Calculated properties

low-density amorphous structure of InGaZnO4 at 5.24 grams per cubic centimetre, O vacancy (charge +1) / LAK on r2SCAN geometries (remark: not checked against measurements; a learned potential made the glass; such forms are almost never the stable ones; some sites may ionize in a larger cell; some sites aren't minima in HSE06) / standard deviation of the whole ESR pattern from In, Ga and H hyperfine splittings (mean over 34 sites) 180.8 mT / standard deviation of the whole ESR pattern from In, Ga and H hyperfine splittings (lowest of 34 sites) 32.3 mT / standard deviation of the whole ESR pattern from In, Ga and H hyperfine splittings (highest of 34 sites) 586.4 mT / scatter (1σ) of the standard deviation of the whole ESR pattern from In, Ga and H hyperfine splittings (over 34 sites) 157.6 mT